| compound | symmetry | system | method | average phonon thermal conductivity at room temperature from Boltzmann transport with an ML potential [W/(m K)] | MLIP-BTE lattice thermal conductivity κL in the best-conducting direction at room temperature [W/(m K)] | lattice thermal conductivity along the least conductive direction at room temperature (BTE, machine-learned potential) [W/(m K)] | max-to-min anisotropy ratio of the phonon thermal conductivity at room temperature from BTE calculations with a machine-learned force field | directionally averaged lattice thermal conductivity κL of the isotopically pure crystal at room temperature from the phonon BTE with an ML potential [W/(m K)] | mean relative phonon linewidth at room temperature (BTE, machine-learning potential) [%] | experiment |
|---|---|---|---|---|---|---|---|---|---|---|
| MgBeSi2As4 | I-4 | temperature: 300 | Boltzmann equation in PET-MAD, on a structure that the potential relaxed and DFT didn't | 35.61 | 36.59 | 33.65 | 1.09 | 35.96 | 0.40 | - |
| CuAu-I ordered InGaAs2 | P-4m2 | temperature: 300 | Boltzmann equation in PET-MAD, on a structure that the potential relaxed and DFT didn't | 19.45 | 20.18 | 17.99 | 1.12 | 19.55 | 0.83 | In0.5Ga0.5As (alloy, F-43m): thermal conductivity 0.05 W/(cm K) (polycrystal, lattice part, minimum of the alloy series) |
| RbZnInAs2 | I-4m2 | temperature: 300 | Boltzmann equation in PET-MAD, on a structure that the potential relaxed and DFT didn't | 1.11 | 1.36 | 0.61 | 2.24 | 1.11 | 6.24 | - |
| CdIn2GeN4 | I-42m | temperature: 300, grain: 20 | Boltzmann equation in PET-MAD, on a structure that the potential relaxed and DFT didn't | 34.48 | 35.63 | 32.17 | 1.11 | 36.54 | 0.54 | - |
| AlSbO4 | Cmmm | temperature: 300 | Boltzmann equation in PET-MAD, on a structure that the potential relaxed and DFT didn't | 41.83 | 54.26 | 27.07 | 2.00 | 42.24 | 0.80 | - |
| CuPdO2 | P42/mmc | temperature: 300 | Boltzmann equation in PET-OMat, on a structure that the potential relaxed and DFT didn't | 30.03 | 33.47 | 28.31 | 1.18 | 31.06 | 1.01 | - |
| BaMgPt2O6 | P63/mcm | temperature: 300 | Boltzmann equation in PET-MAD, on a structure that the potential relaxed and DFT didn't | 9.16 | 12.61 | 2.26 | 5.59 | 9.45 | 1.04 | - |
| NiPd4O5 | C2/c | temperature: 300 | Boltzmann equation in PET-OMat, on a structure that the potential relaxed and DFT didn't | 39.27 | 46.31 | 33.28 | 1.39 | 42.95 | 0.48 | - |
| ZnWN2 | P63/mmc | temperature: 300 | Boltzmann equation in PET-MAD, on a structure that the potential relaxed and DFT didn't | 62.66 | 71.38 | 45.21 | 1.58 | 70.11 | 0.48 | - |
| GaSClO4 | C2/c | temperature: 300 | Boltzmann equation in PET-OMat, on a structure that the potential relaxed and DFT didn't | 1.70 | 2.17 | 1.26 | 1.72 | 1.71 | 5.53 | - |
| YVO4 | I41/amd | temperature: 300 | Boltzmann equation in PET-MAD, on a structure that the potential relaxed and DFT didn't | 9.40 | 13.28 | 7.46 | 1.78 | 9.42 | 1.79 | thermal conductivity 9.5 W/(m K) (single crystal, along c, undoped, approximate literature average) |
| Ga2SbP | I-42d | temperature: 300 | Boltzmann equation in PET-MAD, on a structure that the potential relaxed and DFT didn't | 26.17 | 27.44 | 23.63 | 1.16 | 27.11 | 0.58 | - |
| NaGaSnP2 | P63mc | temperature: 300 | Boltzmann equation in PET-MAD, on a structure that the potential relaxed and DFT didn't | 5.95 | 8.14 | 1.58 | 5.16 | 6.21 | 1.70 | - |
| KGdO2 | R-3m | temperature: 300 | Boltzmann equation in PET-OMat, on a structure that the potential relaxed and DFT didn't | 5.92 | 7.58 | 2.60 | 2.91 | 5.98 | 2.89 | - |
| Zn2PdO3 | P42/mmc | temperature: 300 | Boltzmann equation in PET-MAD, on a structure that the potential relaxed and DFT didn't | 28.49 | 33.60 | 18.27 | 1.84 | 30.98 | 0.62 | - |
| PtSb2 | Pa-3 | temperature: 300 | Boltzmann equation in PET-MAD, on a structure that the potential relaxed and DFT didn't | 14.80 | 14.80 | 14.80 | 1.00 | 14.93 | 0.32 | thermal conductivity 0.39 W/(cm K) (single crystal, 300 K, p-type sample, intrinsic range) |